GdFeO3-type VYO<sub>3</sub> (initial structure: Pnma) was studied in DFT-PBE, where its total magnetic moment per atom equals 0.40 μB/atom.